r²SCAN with a full core hole run on amorphous InGaZnO4 with a low mass density of 5.24 g cm⁻³, mean spectrum of 8 random O atoms, defect-free, quenched sample 7, 1 eV broadening, energy scale calibrated to ZnO's measured peak (remark: not checked against measurements; a learned potential made the glass) finished: peak cross-section of the O K-edge absorption (the only peak) = 1.02 Mb